First-principles data

DFT-PBE gives Ge3SeS5 [C2, monoclinic] a theoretical band-gap energy of 2.02 eV.
DFT-PBE gives Pt substituting for Ni (next to 5 Co, 2 Ge, 3 Ni and 3 Si) in Co2Ni2SiGe [Pm] (12.5% Pt) a density of states within about 0.4 eV of the Fermi energy of 0.728 states/eV per atom, a spin polarisation of the electronic states near the Fermi level of -24.10 %, a total spin moment per cell of 3.777 Bohr magnetons and a largest local magnetic moment (spin contribution) of 0.597 Bohr magnetons.
DFT (LDA) predicts that Ga substituting for Si (site 4 of 5) in GeSi5N8 [Pm] (1 in 10) (remark: doubtful: it includes the strain energy of another functional's geometry) has a substitution energy of 3.82 eV.
r²SCAN+D3(BJ) gives Sb substituting for Se in WMoS2Se2 [P-6m2] (1 in 8) (remark: doubtful: the moment doesn't fit the electron count, so bands are partly filled on this k-mesh) a total spin moment per cell of 0.753 Bohr magnetons and a largest local magnetic moment (spin contribution) of 0.084 Bohr magnetons.
SevenNet-l3i5 (machine-learned potential) gives ScInGaAlO6 [R3, rhombohedral] a GH of 82.18 GPa, a Young's modulus (Voigt–Reuss–Hill average) of 214.6 GPa, an elastic tensor component C11 of 322.2 GPa, an elastic tensor component C12 of 152.2 GPa, an elastic tensor component C13 of 113.7 GPa and an elastic tensor component C33 of 266.5 GPa.
PET-OMAD-S (machine-learned potential) gives Ga3AlP2As2 [Pm, monoclinic] a mean atomic volume of 21.4 A^3/atom.
PBEsol+D3 predicts that a sheet of Mg2H2O3 [P-3m1, trigonal] (1L nanosheet) has an E_vac − E_CBM of 1.01 eV.
rVV10 gives a neutral Zr-site vacancy (site 1 of 2) in Hf3Zr2S3Se7 [P3m1, trigonal] (calculated in a cell of 45 atoms) (remark: doubtful: the moment doesn't fit the electron count, so bands are partly filled on this k-mesh) a total spin moment per cell of 1.702 Bohr magnetons and a largest local magnetic moment (spin contribution) of 0.183 Bohr magnetons.
DFT-PBEsol gives PdAuAg2 [Pmm2, orthorhombic] a density of states within about 0.4 eV of the Fermi energy of 0.338 states/eV per atom.
DFT-r2SCAN predicts that a neutral C-site vacancy (site 1 of 2) in Si2CGe [R3m, rhombohedral] (calculated in a cell of 32 atoms) (remark: doubtful: the average over energy may be far from the value at the Fermi level itself, and can even change the other way) has a density of states within about 0.4 eV of the Fermi energy of 0.125 states/eV per atom.
rev-vdW-DF2 predicts that a neutral Hf-on-Ti antisite in HfTiSe2Te2 [P3m1, trigonal] (24-atom simulation cell, with respect to the elemental phases) (remark: doubtful: it includes the strain energy of another functional's geometry) has an E_f of -0.52 eV.
DFT-r2SCAN gives Te substituting for P in In3GaP4 [P-43m] (25% Te) a cell parameter a of 6.012 Å, an average distance from the impurity site to the 4 nearest atoms of 2.871 Å and a ΔV_atom/V_atom of 11.89 %.